Computed values

When the gas-phase protolysis Pt(MeCp)(CH3)2I + HI → Pt(MeCp)(CH3)I2 + CH4 is calculated with r2SCAN-D4//ωB97X-D3(BJ) (remark: the same calculation in ωB97M-V missed its lab check on activation energies), the enthalpy of the singlet transition state for step 2 of 2 relative to the separated reactants at 298 K is 85.5 kJ mol⁻¹.
We ran DFT-r2SCAN on a C–Ta defect pair (C_O–Ta_Hf) in monoclinic HfO₂ (in its lowest form at each charge) (remark: not checked against measurements) and found that its relaxation volume (charge state +2, electron reservoir at the VBM) is 0.2 Å^3 and its Ω_rel for q = +2 with EF at the conduction-band minimum is 2.0 Å^3.
We ran HSE06 ΔSCF on r2SCAN+rVV10 geometries on a Si atom (in Cl5Si2; bonded to 2 Cl and Si, and to As of the surface) of reacted Si2Cl6 (split into Cl5Si2 (on As) and Cl (on Ga)) on pristine GaAs (110) facet (coverage 0.74 per nm²) (remark: its lab check passed, but had no case like this; other products may be lower) and found that its Si 2p3/2 binding energy (referenced to the vacuum level of the adsorbate-free surface, calibrated to one measured line) is 107.11 eV.
When the reaction In-O + HBr → In-Br + H-O of one molecule with one In-O bond in amorphous-phase InGaZnO₄ (at one 2.09 Å bond picked for a low transition state, with the attacked In bonded to 5 O, and the leaving O to 1 Zn and 2 In at angles of 93° and 132° to the bond) is calculated with r2SCAN+rVV10 (remark: a learned potential made the glass; other bonds change too; the molecule falls apart with no barrier; includes a lasting rearrangement of the glass), the zero-point vibrational energy correction to the reaction energy (isolated molecule and bare glass as reactants) is 0.18 eV.